Within DFT-r2SCAN, an O atom (bonded to 1 In, 1 Ga and 1 Zn; 2.72 Å from the defect) at an O vacancy holding two H (charge 0; as two H on metals; the missing O was bonded to 1 In, 1 Ga and 2 Zn; nearest metals In at 1.9 Å, Zn at 2.4 Å, Zn at 2.4 Å, Ga at 2.7 Å and Zn at 3.4 Å) in amorphous oxide with a metal composition of In:Ga:Zn = 1:1:2 (remark: such values missed their lab check; a learned potential made the glass; includes a lasting rearrangement of the glass; the sign means little, as η is near 1) is found to have a NQCC C_Q for ¹⁷O of 3.46 MHz and an electric-field-gradient (EFG) asymmetry η of 0.95. An O atom (bonded to 2 Ga and 1 Zn; 3.85 Å from the defect) at an O vacancy holding two H (charge +2; as one H on metal and a hydroxyl; the missing O was bonded to 3 Ga; nearest metals Ga at 1.6 Å, Ga at 2.0 Å, Ga at 2.3 Å, Zn at 3.1 Å and Ga at 3.2 Å) in amorphous Ga-Zn-O with Ga:Zn = 2:1 was studied in DFT-r2SCAN (remark: such values missed their lab check; a learned potential made the glass), where its NQCC C_Q for ¹⁷O equals 4.74 MHz and its electric-field-gradient (EFG) asymmetry η equals 0.28. An O atom (bonded to 1 In and 3 Zn at 1.94 to 2.16 Å) in amorphous InGaZnO4 (cooled at 270 K/ps) (defect-free, quenched sample 8) was studied in r2SCAN with semicore states (remark: such values missed their lab check; a learned potential made the glass), where its NQCC C_Q for ¹⁷O equals 3.31 MHz. An O atom (bonded to 3 Ga at 1.82 to 1.95 Å) (the higher in coupling of 2 such) in Ga₂O₃ in the amorphous state (defect-free, quenched sample 2) was studied in LAK on r2SCAN geometries (remark: such values missed their lab check; a learned potential made the glass), where its NQCC C_Q for ¹⁷O equals 5.39 MHz. An O atom (bonded to 2 Ga and 1 Zn; 3.03 Å from the defect) at interstitial H (charge -1; as a hydroxyl; nearest metals Ga at 2.4 Å, Zn at 2.5 Å, Zn at 2.5 Å, Zn at 2.7 Å and Ga at 2.7 Å) in amorphous oxide with a metal composition of In:Ga:Zn = 1:3:2 was studied in HSE06 on r2SCAN geometries (remark: such values missed their lab check; a learned potential made the glass; metals trap two of the electrons, and in HSE06 such forms are almost never as stable as charge +1; includes a lasting rearrangement of the glass), where its NQCC C_Q for ¹⁷O equals 5.15 MHz. Within HSE06 on r2SCAN geometries, an O atom (bonded to 4 In at 2.08 to 2.28 Å) in amorphous oxide with a metal composition of In:Ga:Zn = 3:1:2 (defect-free, quenched sample 5) (remark: such values missed their lab check; a learned potential made the glass) is found to have a NQCC C_Q for ¹⁷O of 2.91 MHz. An O atom (bonded to 1 Ga and 3 Zn; 3.73 Å from the defect) at an O vacancy (charge +2; the missing O was bonded to 2 In, 1 Ga and 1 Zn; nearest metals Ga at 2.0 Å, In at 2.1 Å, In at 2.5 Å, Zn at 2.6 Å and Zn at 3.2 Å) in amorphous oxide with a metal composition of In:Ga:Zn = 4:2:3 was studied in HSE06 on r2SCAN geometries (remark: such values missed their lab check; a learned potential made the glass), where its NQCC C_Q for ¹⁷O equals 3.55 MHz. An O atom (bonded to 3 In and 1 Ga; 3.02 Å from the defect) at an O vacancy holding one H (charge -1; as H on metal; the missing O was bonded to 3 In; nearest metals In at 1.8 Å, In at 1.9 Å, In at 2.1 Å, Ga at 3.5 Å and In at 3.7 Å) in amorphous oxide with a metal composition of In:Ga:Zn = 3:1:1 was studied in LAK on r2SCAN geometries (remark: such values missed their lab check; a learned potential made the glass; it may ionize in a larger cell; metals trap two of the electrons, and in HSE06 such forms are almost never as stable as charge +1), where its NQCC C_Q for ¹⁷O equals -2.80 MHz. An O atom (bonded to 2 In and 2 Zn at 1.95 to 2.24 Å) in amorphous oxide with a metal composition of In:Ga:Zn = 5:1:6 (defect-free, quenched sample 2) was studied in LAK on r2SCAN geometries (remark: such values missed their lab check; a learned potential made the glass), where its NQCC C_Q for ¹⁷O equals -2.25 MHz. Within HSE06 on r2SCAN geometries, an O atom (bonded to 3 In; to 4 In without the defect; 2.95 Å from the defect) at interstitial H (charge -1; as H on metal; nearest metals In at 1.9 Å, In at 2.0 Å, In at 2.8 Å, In at 2.8 Å and In at 3.1 Å) in amorphous In2O3 (remark: such values missed their lab check; a learned potential made the glass; usually not the lowest form at this charge; includes a lasting rearrangement of the glass) is found to have a NQCC C_Q for ¹⁷O of 3.71 MHz. Within HSE06 on r2SCAN geometries, an O atom (neighbours Zn at 1.93 Å (which has 4 O), In at 2.19 Å (4 O), In at 2.31 Å (6 O), In at 2.36 Å (7 O); 3.24 Å from the defect) at interstitial H (charge -1; as H on metal; nearest metals In at 1.8 Å, Zn at 2.3 Å, Zn at 2.7 Å, Zn at 2.9 Å and Zn at 3.0 Å) in amorphous In-Zn oxide (In:Zn = 1:1) (remark: such values missed their lab check; a learned potential made the glass; usually not the lowest form at this charge; includes a lasting rearrangement of the glass) is found to have a NQCC C_Q for ¹⁷O of 3.50 MHz and an electric-field-gradient (EFG) asymmetry η of 0.21. An O atom (bonded to 3 In at 1.99 to 2.11 Å) in amorphous oxide with a metal composition of In:Ga:Zn = 5:1:3 (defect-free, quenched sample 4) was studied in HSE06 on r2SCAN geometries (remark: such values missed their lab check; a learned potential made the glass), where its NQCC C_Q for ¹⁷O equals -4.23 MHz.